At the HSE06 ΔSCF on r2SCAN+rVV10 geometries level, a surface Hf atom (bonded to 6 O, and to F of the adsorbate; 3.3 Å below the adsorbate-free surface's top heavy atom) beside intact adsorbed CH3F on amorphous HfO2 with 6.7 OH per nm² (coverage 0.84 per nm²) (remark: its lab check passed, but had no case like this; one small patch, and a learned potential made the glass; less sure for a transition metal in a compound) shows a Hf 4f7/2 binding energy shift relative to the substrate peak of 0.35 eV. According to PBEsol at r2SCAN's lattice, Zr on Y's site next to interstitial H in cubic Y2O3 in Ia-3 (charge 0, C1 symmetry, local vibrational mode: the highest of 3) has a harmonic wavenumber of 1114 cm-1. At the LAK on r2SCAN geometries level, an O atom (bonded to 2 In and 1 Ga; 2.58 Å from the defect) at interstitial H (charge +1; as a hydroxyl; nearest metals Ga at 2.4 Å, Ga at 2.5 Å, In at 2.6 Å, Ga at 2.7 Å and In at 3.0 Å) in amorphous indium gallium zinc oxide with an atomic ratio of In:Ga:Zn = 1:2:1 (remark: such values missed their lab check; a learned potential made the glass) shows an electric quadrupole coupling constant C_Q of the O-17 nucleus of 3.80 MHz. At the transition-state theory on HSE06-D3(BJ)//r2SCAN+rVV10 level, the etch step (*Ge)GeH2F + HF(g) → *GeH + GeH2F2(g) (HF breaking the last Ge-Ge back bond) on Ge(111), with one H on each top Ge atom (1.25 nm² cell) (remark: r2SCAN+rVV10 missed its lab check on barriers) shows a log₁₀[r(1 Torr, 25 °C)/s⁻¹] for reaction from the gas phase (r per free site) of -22.4, a log₁₀[r(1 Torr, 250 °C)/s⁻¹] for reaction from the gas phase (r per free site) of -11.6, a log₁₀[r(1 Torr, 600 °C)/s⁻¹] for reaction from the gas phase (r per free site) of -5.8, a log10 k (k in s⁻¹, reaction from the adsorbed state, 25 °C) of -18.6, a log10 k (k in s⁻¹, reaction from the adsorbed state, 250 °C) of -5.5 and a log10 k (k in s⁻¹, reaction from the adsorbed state, 600 °C) of 1.5. According to HSE06 on r2SCAN+rVV10 geometries, antipolar orthorhombic (Pbca) HfO2 with La on 6.25% of the cation sites and compensating vacancies on 1.56% of the O sites (clamped to the polar phase's (001) plane at 0% biaxial strain, in its own lowest orientation, one quasi-random Hf30La2O63 cell) (remark: not checked against measurements) has a calculated band gap E_g (counting any defect levels) of 5.2 eV. At the LDA on PBEsol geometries level, anti-site disordering in CaSi₂ (calcium silicide) in R3̄m, no. 166 (long-range order parameter S = 0.75, with 1 fully ordered and 0 fully disordered) (remark: the lattice partly rebuilt itself on relaxing) shows a N(E_F) of 0.28 states/(eV atom) and an excess energy per atom over the defect-free crystal of 0.170 eV atom⁻¹. At the ωB97M-V/SMD//B3LYP-D4 level, the transition state in the aqueous cleavage of the Si-Si bond of Si(SiH3)F2-SiH3 (a cluster model of silicon) by water (no further explicit waters, etchant at 1 mol/L, direct path with no adduct; at this point: Si-O forms, Si-Si breaks and H transfer) shows a Wiberg bond index (WBI) for the Si-Si bond to the departing group of 0.26, an intrinsic atomic orbital (IAO) charge on the Si center of 1.52 e, an IAO-derived partial atomic charge on the Si being displaced of -0.13 e and a Si-O WBO (bond being formed) of 0.54. According to binary-encounter-Bethe (BEB) theory on G0W0 levels//ωB97X-D3(BJ), gaseous GaI2 (name: gallium diiodide) (remark: not checked against measurements) has a total electron-impact ionization cross section at 70 eV of 14.2 Å², a total electron-impact ionization cross section at 100 eV of 13.0 Å², a total electron-impact ionization cross section at 200 eV of 9.65 Å², a total electron-impact ionization cross section at 500 eV of 5.53 Å² and a total electron-impact ionization cross section at 1000 eV of 3.37 Å². According to r2SCAN-D4//ωB97X-D3(BJ), the vapor-phase conversion of AlH₂(C₂H₅) and SiH₄ into AlH₃ and SiH₃CH₂CH₃ by exchange of ligands (remark: not checked against measurements) has a Δ_rH(298 K) of -1.6 kJ/mol. According to harmonic transition-state theory on r2SCAN+rVV10//rev-vdW-DF2, the dissociation of BH₂N(C(CH₃)(NCH₃))(CH₃)* into Me-amd* and BH₂* on Co(0001) (Me-amd: N,N'-dimethylacetamidinate) (remark: the same calculation in rev-vdW-DF2 missed its lab check on barriers) has a log10 of the backward rate constant in site⁻¹ s⁻¹ at 300 °C and unit coverages of 10.4 and a common logarithm of the reaction probability per molecule striking the surface from the gas at 300 °C of 0.0. At the r2SCAN ΔSCF on r2SCAN+rVV10 geometries level, a B atom (bonded to 3 Cl, and to 2 Cu of the surface) of intact adsorbed BCl3 on adsorbate-free Cu (100) facet (coverage 0.99 × 10¹⁴ cm⁻²) (remark: not checked against measurements) shows a shift in B 1s core ionisation energy (binding energy plus adsorbate-free surface work function) relative to boron attached to 3 Cl in BCl₃ gas of -4.14 eV, a boron 1s chemical shift (initial-state part, relative to boron bonded to 3 Cl in BCl₃ vapour, after adding the work function of the surface without adsorbates) of -0.63 eV and a final-state (FS) term of the B 1s CLS (ref. B bound to 3 Cl in BCl₃ gas, adsorbate-free surface WF added) of -3.51 eV. According to PBE0-D3(BJ) on r2SCAN+rVV10 geometries, one N2 molecule in InGaZnO₄ in non-crystalline form (energetically preferred site in one glass model, centered 1.2 Å from the nearest atom of the unperturbed network, closest approach N–O at 2.57 Å) (remark: not checked against measurements; a learned potential made the glass; bonds of the glass change) has a ΔE_sol (free gas → dissolved state, negative if exothermic) of 1.37 eV. According to r2SCAN on r2SCAN+rVV10 geometries, the reaction In-O + NH3 → In-NH2 + H-O of one molecule with one In-O bond in amorphous In2O3 (lowest found in a search over such bonds) (remark: barely checked against measurements; a learned potential made the glass; probably about 0.2 eV too low, to judge by coupled cluster on molecules; the search is unsure in glasses with a metal) has an energy of the activated complex relative to the free gas and the bare glass of 1.03 eV. According to DD-PBE0 on HSE06 geometries, vanadium incorporated on the Si sublattice in zinc-blende SiGe (ordered alloy, -1 charge state, spin 1, nearly tetrahedral (Td) symmetry) has a net spin magnetization summed over all Ge sites of -0.13 electrons, a net spin magnetization summed over all Si sites of -0.02 electrons and a net spin magnetization summed over all V sites of 2.15 electrons. At the r2SCAN with half a core hole level, an O atom (neighbours Zn at 1.89 Å (which has 5 O), Ga at 1.92 Å (4 O), Zn at 1.97 Å (4 O), In at 2.45 Å (6 O); 3.93 Å from the defect) at an O vacancy (charge +2; the missing O was bonded to 2 In, 1 Ga and 1 Zn; nearest metals In at 2.2 Å, Ga at 2.3 Å, In at 2.3 Å, Zn at 2.9 Å and Zn at 3.4 Å) in amorphous indium gallium zinc oxide with an atomic ratio of In:Ga:Zn = 2:1:3 (remark: such values missed their lab check; a learned potential made the glass; includes a lasting rearrangement of the glass) shows a chemical shift of the O K absorption edge onset vs. the same atom with the defect absent of 0.01 eV and an O K-edge NEXAFS centroid shift referenced to the same atom without the defect of 0.13 eV. At the rev-vdW-DF2 level, the band of the rock of CH3 bonded to N (mixed with the antisymmetric N-C stretch of CH3 bonded to N; the 2nd highest in wavenumber of 3 such; 3 modes per cell) at the reacting site after the step SiMe3(NMe2) → SiMe3* + NMe2* on bare monoclinic ZrO2(-111) (1.3 nm² cell) (remark: not checked against measurements; the product may have lower forms) shows an I_IR per cell (E ⊥ surface) of 4.5 km/mol. At the HSE06 (partly with r2SCAN force constants) + T-matrix and Boltzmann transport level, substitutional Rh (RhSi) in c-Si (uncharged, spin moment 1 μ_B per defect, 1e20 defects per cm³, 300 K, single-mode relaxation time approximation) (remark: the same calculation in r2SCAN missed its lab check; leaves out scattering by the defect's spin or reorientation; rough, as its electronic state depends on the k-points) shows a vibrational frequency below which modes carry 50% of the phonon heat flux of 4.5 THz and a phonon MFP Λ at κ_cum/κ_L = 50% of 53 nm. According to r2SCAN meta-GGA, Hf incorporated on the Al sublattice next to Hf incorporated on the Al sublattice (HfAl–HfAl) in wurtzite AlN (most stable geometry for each charge state) (remark: the spin is unsure; not checked against measurements) has a (0/-) CTL above the VBM of 4.45 eV, a ∂(ε(0/-1) − E_VBM)/∂P of 17 meV/GPa and a ∂(E_CBM − ε(0/-1))/∂P of 26 meV/GPa. At the rev-vdW-DF2//r2SCAN+rVV10 level, (11̄02)-oriented α-phase Al₂O₃ (initially adsorbate-free) with 2 Cl substituted per O removed, at 6.6 O removed per nm² (1.22 nm^2 surface supercell) (remark: a rebuilt layer, which a real surface needn't reach) shows a ΔV_vac relative to the unmodified surface, referenced to the bulk-like potential in the slab interior of 2.17 eV. At the B3LYP-D4/C-PCM level, the first intermediate in the aqueous cleavage of the Si-C bond of SiF3-CH2Si(OH)3 (a cluster model of SiC or SiCO) by HF2⁻ (3 further explicit waters, etchant at 1 mol/L, associative path; at this point: adduct) shows a silicon–carbon separation along the bond to the leaving group of 1.863 angstrom. According to r2SCAN+rVV10, a single hydrogen atom adsorbed on a suspended WSi₂N₄ monolayer (remark: not checked against measurements) has a defect formation energy in the neutral charge state, with the chemical potential set by H₂ gas of 1.57 eV. According to rev-vdW-DF2, CHCHCHCHCHCHO/Rh(100) has a sum of net atomic Bader charges over the adsorbate of -0.65 e, a change in work function due to adsorption of one adsorbate per 1.16 nm² of -0.62 eV and a highest harmonic vibrational frequency of the adsorbate of 3057 cm-1. At the r2SCAN+rVV10//rev-vdW-DF2 level, C₂H₅ adsorbed on O-precovered Ru(0001) with 9.8 O atoms per nm² (cell cross-section 1.02 nm^2) (remark: the same calculation in rev-vdW-DF2 missed its lab check on clean surfaces; the layer rearranges into a higher form than its reference, and a lower one may exist) shows a formation energy (reference species: CH₄(g), H₂(g)) of 1.18 eV and an adsorption energy penalty vs. the clean surface (positive = weaker binding) of 0.46 eV. According to r2SCAN meta-GGA, Zn migration by the vacancy mechanism in Nb2N in P-31m (on Nb's site, paired with a vacancy of Nb) has a Bader charge on Zn at the saddle point of 0.03 e, a magnetic moment of Zn at the transition state of 0 μB, a defect relaxation volume in the saddle-point configuration of -1.9 Å³, a shortest Zn-N interatomic distance at the saddle point of 2.19 angstrom and a shortest Zn-Nb interatomic distance at the saddle point of 2.68 angstrom. At the G0W0@ωB97X-D3(BJ)//ωB97X-D3(BJ) level, gaseous PF4 (name: phosphorus tetrafluoride) (remark: not checked against measurements) shows an ionization energy of occupied level 1, counted from the highest, degenerate levels grouped of 10.8 eV, an ionization energy of occupied level 2, counted from the highest, degenerate levels grouped of 16.0 eV, an ionization energy of occupied level 3, counted from the highest, degenerate levels grouped of 16.3 eV, an ionization energy of occupied level 4, counted from the highest, degenerate levels grouped of 16.8 eV, an ionization energy of occupied level 5, counted from the highest, degenerate levels grouped of 17.3 eV and an ionization energy of occupied level 6, counted from the highest, degenerate levels grouped of 17.6 eV. At the RPBE on r2SCAN geometries level, In incorporated on the Si sublattice (InSi) in NiSi₂ (nickel silicide) in Fm3̄m, no. 225 (chemical-potential range limited by precipitation of the pure elements or by vacancies forming spontaneously, without other compounds as competing phases) (remark: not checked against measurements) shows a defect formation energy of dissolved In, Ni-rich chemical potentials, bulk In reference of 0.49 eV and a defect formation energy of dissolved In, Si-rich chemical potentials, bulk In reference of 0.96 eV. According to HISS + one-dimensional multiphonon theory with HSE06 coupling, an interstitial F atom next to Li incorporated on the Ga sublattice (Fᵢ–Li_Ga) in wurtzite GaN in P6₃mc, no. 186 (total magnetic moment 1 μB for q = -2 and 0 μB for q = -3) (remark: the pair isn't bound at some charges; such values missed their lab check badly, and real capture can be far faster) has an electron-capture cross section of the -2 charge state at 300 K, direct multiphonon process of 1.3e-18 cm². According to r2SCAN+rVV10, a polar Pca2_1 Hf₀.₅Zr₀.₅O₂(001) slab between two RuAl(110) electrodes held at the same potential (8 cation planes thick, ordered alloy, CsCl-type RuAl strained to fit the film, abrupt single-domain model, polarization counted from cubic fluorite, with 1/2 O added and 1/2 H added for each outermost cation at its top interface, polarized away from the top interface, planes counted from the interface that the polarization points away from) (remark: not checked against measurements) has a PDOS of cation plane 1 at the Fermi level of 0.022 per eV per cation, a PDOS of cation plane 2 at the Fermi level of 0.0016 per eV per cation, a PDOS of cation plane 3 at the Fermi level of 9.8e-05 per eV per cation, a PDOS of cation plane 4 at the Fermi level of 8.7e-06 per eV per cation, a PDOS of cation plane 5 at the Fermi level of 4.2e-05 per eV per cation and a PDOS of cation plane 6 at the Fermi level of 0.00045 per eV per cation. According to HSE06-D3(BJ)//r2SCAN+rVV10 with a ωB97M-V cluster correction, the etch step (*N)SiF3 + HF(g) → *NH + SiF4(g) (HF breaking the last Si-N back bond, with a neighbouring group of the surface as the proton's relay; once the site has reacted with 2 HF; the site also has a dative bond to *NH2) on β-Si₃N₄(101̄0) with NH₂ and NH coverages of 4.5 and 4.5 nm⁻² (supercell cross-section 1.32 nm²) (remark: not checked against measurements) has an adsorption energy ΔE_ads of the unreacted species (more negative = more strongly bound) of -0.78 eV, an E(separated products) − E(separated reactants) of -0.31 eV, an E(adsorbed products) − E(separated reactants) of -0.73 eV and a desorption energy E_des of the volatile product of 0.41 eV. At the r2SCAN+rVV10 on rescaled r2SCAN geometries level, an interstitial Ar atom (Arᵢ) in CoSi₂ (cobalt silicide) in Fm3̄m, no. 225 (Ar replaces Co and the displaced Co goes off-lattice (lowest-energy site), 8 Si/1 Co neighbours, vs. Ar gas) (remark: not checked against measurements) shows an E_sol (no ZPE) of 7.43 eV and an E_sol incl. r2SCAN ZPE of 7.47 eV. According to GGA-PBEsol, barium-doped Hf₀.₅Zr₀.₅O₂, antipolar orthorhombic phase (Pbca), 3.12% of cation sites doped, 1.56% of oxygen sites vacant as compensation (film constrained in plane to the (001) net of the polar phase, biaxially strained by +3%, own lowest-energy orientation, alloy modeled by one Zr₁₆Hf₁₅BaO₆₃ SQS) (remark: not checked against measurements) has a shortest lattice parameter of the pseudocubic cell of 4.901 angstrom, an intermediate pseudocubic lattice constant of 5.188 angstrom and a longest cell edge in the pseudocubic setting of 5.420 angstrom. According to harmonic transition-state theory on RPBE//rev-vdW-DF2, the elementary step *SiH₂Br₂ → *SiH₂Br + *Br over Sc/Si-terminated ScSi(010) (lattice parameters ordered c < a < b) (remark: it probably has a faster way to split; no saddle was found on the path) has a common logarithm of the reaction probability per molecule striking the surface from the gas at 300 °C of 0.0.